Q: What does DFT (r2SCAN) give for V5Mo6Mn in Immm?
A: The site moments (Mn) is 1.10 μB.

Task: estimate the DFT (r2SCAN) result for CrNi15Sn4 in No. 123.
Answer: site moments (Cr) 2.33 μB

Task: estimate the DFT (r2SCAN) result for FeNi5Pd6 in No. 10.
Answer: site moments (Fe) 3.44 μB

Task: estimate the r2SCAN+rVV10 result for Tl2CuCrSe4 in No. 15.
Answer: site moments (Cu) -0.11 μB and site moments (Cr) 1.58 μB

Task: estimate the r2SCAN+U result for Rb3NpO4 in No. 13.
Answer: site moments (Np) 1.81 μB

Q: What does DFT (r2SCAN) give for BaCa2LaRh in No. 123?
A: The site moments (Ba) is 0.12 μB and the site moments (Rh) is 0.07 μB.

Task: estimate the DFT (r2SCAN) result for Sr3CdRhO6 in No. 167.
Answer: site moments (Rh) 0.51 μB

Task: estimate the r2SCAN+rVV10 result for Rb3PaNp3S8 in No. 166.
Answer: site moments (Pa) 0.97 μB and site moments (Np) 3.64 μB

Q: What does DFT (r2SCAN) give for La3ScIn2 in Ibam?
A: The site moments (Sc) is 0.46 μB and the site moments (In) is -0.06 μB.

Task: estimate the DFT (r2SCAN) result for Ba6In2O in Fm-3m.
Answer: site moments (In) -0.10 μB and site moments (O) 0.03 μB

Task: estimate the DFT (r2SCAN) result for Na3MnNp3S8 in No. 166.
Answer: site moments (Mn) 4.37 μB and site moments (Np) 3.24 μB

Q: What does r2SCAN+rVV10 give for BaAgVTe3 in P21/m?
A: The site moments (V) is 2.17 μB.

Task: estimate the r2SCAN+U result for Ra2La4CuPtO10 in No. 65.
Answer: site moments (Cu) 0.62 μB

Task: estimate the DFT (r2SCAN) result for Y2CoGe in No. 38.
Answer: site moments (Co) 1.61 μB

Q: What does r2SCAN+rVV10 give for AgUBr6 in No. 162?
A: The site moments (U) is 1.21 μB and the site moments (Br) is -0.05 μB.

Q: What does DFT (r2SCAN) give for Ta4Fe2N in No. 227?
A: The site moments (Fe) is 2.37 μB.